compound  case  theory  remark  result
Al0.67Sc0.33N:Zn,Si (8.33 and 8.33 cat%, respectively), layered hexagonal structure with the layers fixed flat  stress-free, one quasi-random Al24Sc16Si4Zn4N48 cell  r2SCAN+rVV10  -  effective coordination of Zn atoms 4.5; mean interatomic distance from Zn to its bonded neighbors 2.084 Å; effective coordination of N atoms 4.3; mean interatomic distance from N to its bonded neighbors 1.997 Å
zb-Zn0.67Mg0.33O supercell with Li substituted at 4.17% of the cation positions and 2.08% of the O positions emptied to compensate  stress-free, one quasi-random Zn30Mg16Li2O47 cell  r2SCAN+rVV10  -  effective coordination of Zn atoms 3.9; mean interatomic distance from Zn to its bonded neighbors 1.962 Å; effective coordination of Mg atoms 4.0; mean interatomic distance from Mg to its bonded neighbors 1.959 Å; effective coordination of Li atoms 3.5; mean interatomic distance from Li to its bonded neighbors 1.926 Å
Zn0.67Mg0.33O (wurtzite), Si content 2.08% of cation sites, compensating cation vacancies 2.08% of cation sites  stress-free, one quasi-random Zn30Mg16SiO48 cell  r2SCAN+rVV10  -  effective coordination of Zn atoms 3.9; mean interatomic distance from Zn to its bonded neighbors 1.966 Å; effective coordination of Mg atoms 4.0; mean interatomic distance from Mg to its bonded neighbors 1.961 Å; effective coordination of Si atoms 4.0; mean interatomic distance from Si to its bonded neighbors 1.653 Å
perovskite SrHfO3 with 1 Zn for Hf and 2 Ta for Hf in 8 formula units  lowest arrangement found, stress-free, space group P-1  r2SCAN+rVV10  not checked against measurements  Zn-site ECoN 5.9; maximum displacement d_max of Zn from its ideal site 0.00 Å; ⟨Ta–X⟩ bond length 1.985 Å; minimum first-shell bond length R_min of Ta 1.945 Å; Ta-site ECoN 6; maximum displacement d_max of Ta from its ideal site 0.00 Å